Calculated properties

## hole-induced peroxide defect (self-trapped holes, net charge +2) in underdense amorphous InGaZnO4 (5.53 g/cm³), on atoms within a few Å of an O site at the top of the valence band, originally bonded to Ga at 2.00 Å, Zn at 2.06 Å, In at 2.08 Å, In at 2.16 Å
DFT-HSE06 results
remark: a learned potential made the glass; not checked against measurements, and a related check on crystals missed; one site in one model; includes a lasting rearrangement of the glass
(2+/0) charge transition level below the CBM: 1.88 eV
(2+/0) charge transition level above the VBM: 0.69 eV